DFT results

1. RuTl2 (I4_1/amd): DFT-PBE density of states N(E) averaged over approximately EF ± 0.2 eV 0.668 states/eV per atom
2. FePtPd6 (P4/mmm), same cell size and shape as FePtNi6: LAK density of states N(E) averaged over approximately EF ± 0.2 eV 0.634 states/eV per atom, degree of spin polarisation around EF -39.09 %, max. atomic spin moment ms 3.232 Bohr magnetons
3. ZrTi2VSi4 (Pmm2), at 16 GPa: DFT (LDA) density of states N(E) averaged over approximately EF ± 0.2 eV 0.583 states/eV per atom
4. AlInMnNi (P4/mmm), under biaxial strain of +1% in the (001) plane: DFT-PBE density of states N(E) averaged over approximately EF ± 0.2 eV 0.572 states/eV per atom, degree of spin polarisation around EF -1.18 %, max. atomic spin moment ms 2.846 Bohr magnetons, strain energy per atom 0.988 meV atom⁻¹, half-trace of the in-plane stress tensor (compression negative) 1.115 GPa
5. WC-type NbN (P-6m2), -2.4% biaxial strain in the (10-10) plane: DFT (LDA) density of states N(E) averaged over approximately EF ± 0.2 eV 0.129 states/eV per atom
6. YAgGe (P-62m): DFT (LDA) (remark: doubtful: the k-mesh, or the interpolation on it, may be too coarse) density of states N(E) averaged over approximately EF ± 0.2 eV 0.143 states/eV per atom
7. Si7C3 (R3m), under biaxial strain of -1.5% in the (0001) plane: BLYP density of states N(E) averaged over approximately EF ± 0.2 eV 0.161 states/eV per atom, half-trace of the in-plane stress tensor (compression negative) -3.282 GPa
8. Ti3Nb3C4 (P3m1): DFT-PBE density of states N(E) averaged over approximately EF ± 0.2 eV 0.612 states/eV per atom
9. MoVS4 (P-6m2), -3.6% biaxial strain parallel to (0001), zero out-of-plane strain: optB88-vdW density of states N(E) averaged over approximately EF ± 0.2 eV 0.421 states/eV per atom, degree of spin polarisation around EF -13.52 %, max. atomic spin moment ms 0.384 Bohr magnetons
10. MnFeNi6 (P4/mmm): DFT-PBEsol density of states N(E) averaged over approximately EF ± 0.2 eV 0.750 states/eV per atom, degree of spin polarisation around EF -36.35 %, max. atomic spin moment ms 3.200 Bohr magnetons
11. VN (P63/mmc), -1% biaxial strain in the (0001) plane: DFT-PBEsol density of states N(E) averaged over approximately EF ± 0.2 eV 0.354 states/eV per atom, mean Fermi speed 2.784 10⁵ m/s, strain energy per atom 4.081 meV atom⁻¹, half-trace of the in-plane stress tensor (compression negative) -7.943 GPa
12. TaNbCN (Cm): SCAN density of states N(E) averaged over approximately EF ± 0.2 eV 0.505 states/eV per atom, mean Fermi speed 3.510 10⁵ m/s